Calculated properties

Formula, Symmetry, Case, Theory, Remark, Average electron effective mass [m₀], lab value
TiSi2C3, I-4m2, under biaxial strain of +3% in the (001) plane, DFT (PBEsol), -, 0.30, -
rock-salt caesium fluoride, -, under an applied pressure of 2 GPa, DFT (r2SCAN), -, 0.57, -
Al3InSb4, R3m, -, rSCAN, doubtful, 0.20, -
AlB2N3, I-4m2, +1.6% biaxial strain in the (001) plane, revPBE, -, 0.40, -
Al2ScN3, P3m1, in the GaAl2N3 lattice, DFT (PBE), -, 0.99, -
zinc-blende carborundum, -, under biaxial strain of +1% in the (001) plane, DFT (r2SCAN), doubtful: the result may have an error that comes from the set-up or the analysis, 0.30, "unstrained SiC (3C, F-43m): electron mass = 0.32 m_e (conductivity)"
ZnMgSSe, Pmm2, under biaxial strain of +2.4% in the (010) plane, DFT (PBEsol), -, 0.17, -
B3SbAs2, Imm2, -, DFT (PBEsol), -, 0.29, -
antifluorite dirubidium selenide, -, under biaxial strain of -1.2% in the (001) plane, DFT (PBE), -, 0.32, -
SrAlGeH, P3m1, -1% biaxial strain in the (0001) plane, DFT (PBEsol), -, 0.23, -
rock-salt calcium monotelluride, Fm-3m, -, DFT (LDA), -, 0.31, -
wurtzite ZnO, P63mc, -, DFT (r2SCAN), -, 0.19, electron mass = 0.24 m_e (wurtzite)
zinc-blende ZnS, F-43m, under an applied pressure of 5 GPa, rSCAN, -, 0.21, "ZnS (zincblende, F-43m) at ambient pressure: electron mass = 0.34 m_e (average mass at zone centre)"
TiPdGe, F-43m, -, rSCAN, -, 1.17, -
tetragonal rutile tin(IV) oxide, -, -, PBE+rVV10L, -, 0.18, electron mass = 0.3 m_e (density-of-states)
rock-salt SrTe, Fm-3m, -1.2% biaxial strain in the (110) plane, GLLB-SC, doubtful, 0.36, -
Al3GaSb4, I-42m, -, PBE+D3, -, 0.14, -
AlInPAs, Pmm2, -, PBEsol+D3(BJ), -, 0.10, -
K4ICl3, Pm-3m, -, DFT (PBEsol), -, 0.41, -
YGaN2, P3m1, -, DFT (PBEsol), -, 0.14, -
zinc-blende SiGe, F-43m, under biaxial strain of +0.5% in the (001) plane, DFT (PBE), -, 0.28, -
Mg2STe, P-4m2, -, r²SCAN+rVV10, -, 0.29, -
AlBP2, P-4m2, under an applied pressure of 15 GPa, PBE+D3(BJ), doubtful: the gap is so narrow that the bands may be inverted, 0.42, -
ZnCdBeTe3, P3m1, -, DFT (PBEsol), -, 0.11, -
aluminium arsenide, -, under biaxial strain of -0.8% in the (111) plane, DFT (r2SCAN), -, 0.32, "unstrained AlAs (F-43m): electron mass = 0.35 m_e (density-of-states, approximate)"
strontium monosulfide, Fm-3m, in the CaS lattice, DFT (PBE), -, 0.35, -
half-Heusler NiTiSi, -, -, MS2, -, 0.85, -
rhombohedral tetraaluminium tricarbide, -, under an applied pressure of 5 GPa, DFT (r2SCAN), -, 0.35, -
indium monobromide, Cmcm, -, MS2, -, 0.21, -
In2BP3, I-4m2, -, DFT (PBEsol), doubtful: the gap is so narrow that the bands may be inverted, 0.28, -
gallium monophosphide, -, under biaxial strain of -1.5% in the (001) plane, DFT (r2SCAN), -, 0.31, "GaP (F-43m): electron mass = 0.25 m_e (n-type, cyclotron mass, B along [100], pulsed-field cyclotron resonance)"
GeSiC2, R3m, under biaxial strain of +1.6% in the (0001) plane, SCAN, -, 0.32, -